Calculated properties

crystal  space group  system  functional  remark  result
ScZr2Ni4Si4(001) surface  Immm  top layer ScSi2, then Zr and, on the other side, top layer Zr, then 2 Ni  r²SCAN  -  mean surface energy 1.99 J/m²; mean tensile surface stress averaged over directions 2.2 N/m
Ti6Pt7Al16(110) surface  Fm-3m  top layer Ti2Al2, then 2 Al and, on the other side, top layer Ti2Pt3Al8, then Ti2Al2  r²SCAN  -  mean surface energy 1.72 J/m²; mean tensile surface stress averaged over directions 2.9 N/m
In2Se2S  C2/m  S_In center, site 4i at 0.12 0 0.44  r2SCAN+rVV10 with HSE06 band edges  The perfect crystal gains by a distortion that a defect or a carrier set off in another calculation, so it is probably unstable at 0 K, and these numbers are for the undistorted form  emission width at 300 K (hole capture at charge -1) 0.38 eV
Y6Co2Ga(101) surface  Immm  top layer a half layer of Ga, then YCo  r²SCAN  -  surface energy 1.18 J/m²
SrCuSbOSe2(10-1) surface  P21/m  top layer Cu, then Se  r²SCAN  -  filled surface states above valence top 0.13 eV; tensile surface stress averaged over directions -0.1 N/m
ordered In0.25Ga1.75O3  P-1  H_i center, in the growth that favours it most  r2SCAN with HSE06 band edges  -  formation energy with Fermi level in mid gap -0.25 eV
Bi3InMo2O12  C2/c  N_O center, site 8f at 0.09 0.48 0.09  r2SCAN with HSE06 band edges  -  emission width at 300 K (electron capture at charge 0) 0.52 eV
CaGa2As2  P63/mmc  S_As center, in the growth that favours it most  r2SCAN with HSE06 band edges  -  formation energy with Fermi level at valence band top (charge +1) 1.86 eV
Ta4AlC3 MAX phase  -  Al diffusing interstitially, path: the easiest  r2SCAN on a learned potential's paths  -  migration barrier 0.00 eV
Th3P4-type La3Te4(110) surface  -  top layer La, then Te  r2SCAN+rVV10  -  work function 2.45 eV
ordered Hg0.5Cd0.5Te(11-20) surface  P3m1  top layer HgCdTe2, then HgCdTe2  r2SCAN+rVV10  -  tensile surface stress averaged over directions 0.3 N/m
brannerite-type cadmium metavanadate  C2/m  O_i center, in the growth that favours it most  r2SCAN with HSE06 band edges  -  formation energy with Fermi level in mid gap 2.49 eV